{"formula": "CoTeBr", "sg": "Cm, #8", "xc": "DD-PBE0", "calculated largest Eg near the Fermi energy [eV]": 1.285, "calculated E_LUMO − E_HOMO [eV]": 1.285}
{"formula": "intermetallic Rh3Pd", "sg": "I4/mmm, #139", "case": "neutral Pd-site vacancy (VPd), in the palladium-rich limit, using a cell of 32 atoms", "xc": "GGA-PBEsol", "remark": "doubtful", "E_form [eV]": 1.81}
{"formula": "Pb3CdSnS5", "sg": "R3m", "case": "(11-20) surface, 8.2 Å film", "xc": "r²SCAN", "ionization potential [eV]": 4.83}
{"formula": "EuCa2Sn4", "sg": "Immm", "xc": "HSE", "net magnetization [μ_B/atom]": 1.02}
{"formula": "BaPdSbO6", "sg": "P312, #149", "case": "(11-20) surface, 5.3 Å thick layer", "xc": "mBEEF", "mean density of states in a window of roughly ±0.2 eV centred on EF [states/eV per atom]": 0.634}
{"formula": "intermetallic SrHfPd2", "sg": "P4/mmm, #123", "case": "neutral Sr-on-Pd antisite defect (SrPd), 32-atom host supercell, chemical potentials taken from the elemental phases", "xc": "r²SCAN", "E_form [eV]": 3.70}
{"formula": "intermetallic NiAuSn4", "sg": "P2_1/c, #14", "xc": "LDA", "remark": "doubtful: it includes the strain energy of another functional's geometry", "formation energy from the elements [eV atom⁻¹]": -0.05}
{"formula": "lead zirconate titanate 50/50 (Pb2ZrTiO6)", "sg": "Cm, #8", "case": "neutral O-site vacancy (VO) (next to 1 Pb, 1 Ti and 1 Zr), supercell of 40 atoms", "xc": "HSE", "average outward displacement of the defect's nearest neighbors [Å]": -0.015, "largest displacement of a host atom [Å]": 0.281}